First-principles data

At the sX-LDA level, a sheet of monoclinic Sb₄S₂SeTe₃ (Cm) (1-layer-thick film) shows a calculated energy band gap of 1.04 eV.

According to DFT-PBEsol, orthorhombic TaNbMoP₃ (Amm2) has a cell volume per atom of 15.0 Å3/atom.

At the DFT-r2SCAN level, a (110) film of PtCuAl (about 8 Å thick, with Ag for the outermost Cu) shows a D(E) averaged from about 0.2 eV below to about 0.2 eV above EF of 0.404 states/eV per atom.

At the DFT-HSE06 level, the Ga_Pd defect in delafossite PdCoO₂ (1 out of 7) shows a D(E) averaged from about 0.4 eV below to about 0.4 eV above EF of 0.081 states/eV per atom.

At the SCAN+rVV10 level, the neutral V_Al defect (site 2 of 2) in monoclinic Ti₈Al₄C₃N (P2/m) (32 atoms per supercell) shows a D(E) averaged from about 0.4 eV below to about 0.4 eV above EF of 0.490 states/eV per atom.

According to DFT-HSE06, a sheet of monoclinic SnGeS₂Se₂ (P2₁/m) (2L) has a calculated energy band gap of 1.14 eV.

At the HISS level, a neutral Au vacancy in AuAl (P4/nmm) (32-atom cell) shows a D(E) averaged from about 0.4 eV below to about 0.4 eV above EF of 0.217 states/eV per atom.

According to DFT-PBEsol, the (11-20) surface of InSbSnS (R3m) (9.5 Å film) has a surface energy γ of 0.30 J/m^2.

According to SevenNet-0 (machine-learned potential), the neutral Ir_Zn defect in tetragonal Ir₂ZnGa (P4/mmm) (32-atom supercell, referenced to the pure elements) has a ΔEf of 0.97 eV.

At the DFT-r2SCAN level, cubic YAg₂Al (Fm-3m) (remark: doubtful: the k-mesh, or the interpolation on it, may be too coarse) shows a D(E) averaged from about 0.4 eV below to about 0.4 eV above EF of 0.439 states/eV per atom.

At the DFT (LDA) level, the neutral V_Sc defect in tetragonal MgScCo₄B₄ (P4/mmm) (40 atoms per supercell) shows a D(E) averaged from about 0.4 eV below to about 0.4 eV above EF of 0.394 states/eV per atom.

At the DFT-PBEsol level, the (11-20) surface of Pt2NiAg (R-3m) (8.2 Å film) shows a D(E) averaged from about 0.2 eV below to about 0.2 eV above EF of 1.370 states/eV per atom, a spin polarization around the Fermi energy of -51.66 % and a maximum site-projected spin moment of 0.918 μ_B.